DFT results

Si(111) with one H on each top Si atom, etch step (*Si)SiH2(OH) → *Si(OH) + SiH2(g) (SiH2 leaving), A = 1.15 nm² per surface cell
functional: ωB97M-V//r²SCAN+rVV10
remark: r2SCAN+rVV10 missed its lab check on barriers; the products lie above the transition state; the saddle covers only part of the step
activation energy barrier: 1.90 eV

a-SiO2 surface, OH coverage 4.1 nm⁻², reaction O-H* + O-SiHCl2* → (O)2SiHCl* + HCl (later ligand exchange; following O-H* + SiHCl3 → O-SiHCl2* + HCl; the grafted Si is bonded to one O of the surface), lateral cell area of 1.45 nm²
functional: ωB97M-V//r²SCAN+rVV10 with a CCSD(T) cluster correction
remark: r2SCAN+rVV10 missed its lab check on barriers; one patch of a glass that a learned potential made
barrier height: 1.17 eV
reverse barrier from the adsorbed products: 1.28 eV
overall energy barrier including desorption (largest rise from any state to a later one): 1.22 eV